{"compound": "Mg₂Pd₂Au", "space_group": "Cmc2₁", "system": "gold-197 Mössbauer spectra", "method": "r²SCAN", "QS(Au) [mm/s]": 0.90, "electric field gradient Vzz at Au [×10²¹ V/m²]": 8.41, "(Vxx − Vyy)/Vzz at the Au site": 0.19}
{"compound": "RbCe₂Se₆", "space_group": "Immm", "method": "r²SCAN+rVV10", "magnetic moment at the Ce site [μ_B]": 0.57}
{"compound": "Ba₃SiO", "space_group": "Imma", "method": "HSE06 + SOC", "S_undoped(300 K) [μV/K]": 35, "S_undoped(600 K) [μV/K]": 9, "S_undoped(900 K) [μV/K]": -8}
{"compound": "C₃₀H₃₀N₆O₄", "space_group": "P1̄", "method": "r²SCAN+rVV10 shifted to the HSE06 gap", "optical constant n at 589 nm": 1.21}
{"compound": "Cs₂KRhOF₅", "space_group": "I4mm", "method": "r²SCAN", "Js [T]": 0.063}
{"compound": "Zr4AuC2Bi", "space_group": "P-6m2", "method": "r²SCAN", "electric field gradient Vzz at Au [×10²¹ V/m²]": -31.1, "(Vxx − Vyy)/Vzz at the Au site": 0.00, "magnitude of CQ(Au) [MHz]": 411, "highest Au NQR frequency [MHz]": 206, "electric field gradient Vzz at C [×10²¹ V/m²]": 0.03}
{"compound": "Ca2RhN2", "space_group": "I4/mmm", "method": "r²SCAN", "Curie-Weiss temperature θCW [K]": -49}
{"compound": "WMo₂Se₂S₄", "space_group": "P3m1", "system": "mobile electrons", "method": "r²SCAN + SOC", "remark": "The undoped crystal's own electrons and holes change the coefficient by 10 μV/K or more up to 10¹⁹ per cm³ at 900 K, and the second set's often at heavier doping and lower temperature too. Those values hang on the gap, and on giving electrons and holes the same relaxation time. r2SCAN usually makes a gap too narrow. HSE06 gives these bands a gap of 1.08 eV", "peak thermoelectric power factor per relaxation time at 300 K [×10¹⁰ W/(m K² s)]": 6.8, "peak thermoelectric power factor per relaxation time at 600 K [×10¹⁰ W/(m K² s)]": 17, "peak thermoelectric power factor per relaxation time at 900 K [×10¹⁰ W/(m K² s)]": 27}
{"compound": "α-GeTe", "space_group": "R3m", "system": "interstitial Mn, in the growth that favours it most", "method": "r²SCAN+rVV10 with HSE06 band edges", "remark": "further charges may be stable", "formation energy (charge +2, Fermi level at VBM) [eV]": 1.39}
{"compound": "Li3Cu2PtO6", "space_group": "C2/m", "method": "HSE", "calculated electronic band gap [eV]": 0.82}
{"compound": "Ca₃Al₃NbSi₂O₁₄", "space_group": "P321", "system": "Pr dopant on a Ca site (Pr_Ca), Δμ at the growth limit of lowest defect ΔHf", "method": "r²SCAN with HSE06 band edges", "remark": "further charges may be stable", "formation energy (charge 0, Fermi level at VBM) [eV]": 0.58}
{"compound": "C₇H₈AuBrN₂", "space_group": "P1̄", "method": "r²SCAN+rVV10", "electric field gradient Vzz at Au [×10²¹ V/m²]": -61.3, "(Vxx − Vyy)/Vzz at the Au site": 0.13, "magnitude of CQ(Au) [MHz]": 811, "highest Au NQR frequency [MHz]": 407}
{"compound": "Ba₄Ga₂O", "space_group": "P2₁/m", "method": "r²SCAN+rVV10", "enthalpy of formation [eV atom⁻¹]": -1.03}
{"compound": "SmVO₃", "space_group": "P2₁/c", "method": "r²SCAN+U", "splitting between the top valence band and the next same-spin band [eV]": 0.01}
{"compound": "Sr₂Au₂Sn", "space_group": "C2/c", "method": "r²SCAN", "magnitude of CQ(Au) [MHz]": 535, "highest Au NQR frequency [MHz]": 272}
{"compound": "C₄H₁₂CaO₁₀", "space_group": "P1̄", "system": "holes in the valence band", "method": "HSE06 + SOC", "remark": "The holes are so heavy that they may hop rather than move in bands, which the calculation assumes", "thermopower at 300 K for a doping level of 1e+21 cm⁻³ [μV/K]": 110}
{"compound": "YWFe₆Co₅", "space_group": "Imm2", "method": "r²SCAN + SOC", "mL(Y) with spins along the a direction [μ_B]": -0.016, "mL(W) with spins along the a direction [μ_B]": 0.089, "Y orbital magnetic moment (spin quantization axis along b) [μ_B]": -0.009, "W orbital magnetic moment (spin quantization axis along b) [μ_B]": 0.067}
{"compound": "Yb/F-terminated diamond(001)", "method": "r²SCAN", "interfacial energy [J/m2]": -3.57}
{"compound": "film of TaP(001) on PtS(101)", "method": "r²SCAN+rVV10", "interface dipole Δ [eV]": -0.64}
{"compound": "NiIrIn₂", "space_group": "P4/mmm", "method": "r²SCAN", "magnitude of CQ(Ir) [MHz]": 111, "highest Ir NQR frequency [MHz]": 55.4}
{"compound": "K₂P₃", "space_group": "Fmmm", "method": "HSE06 + SOC", "S_undoped(600 K) [μV/K]": 71, "S_undoped(900 K) [μV/K]": 173}
{"compound": "Tb₃WO₆(BO₃)", "space_group": "P6₃", "system": "W vacancy (V_W), Δμ at the growth limit of lowest defect ΔHf", "method": "r²SCAN with HSE06 band edges", "remark": "further charges may be stable", "formation energy (charge -2, Fermi level at VBM) [eV]": 11.33, "formation energy (charge -3, Fermi level at VBM) [eV]": 14.81, "formation energy (charge -4, Fermi level at VBM) [eV]": 17.72, "formation energy (charge -6, Fermi level at VBM) [eV]": 24.52}
{"compound": "Ca2MgO3", "space_group": "P-3m1", "system": "Eu on Ca's site, in the growth that favours it most", "method": "r²SCAN with HSE06 band edges", "formation energy (charge 0, Fermi level at VBM) [eV]": 0.69}
{"compound": "FeRh₄Pt", "space_group": "P4/mmm", "method": "r²SCAN", "electric field gradient Vzz at Pt [×10²¹ V/m²]": 1.76, "(Vxx − Vyy)/Vzz at the Pt site": 0.00}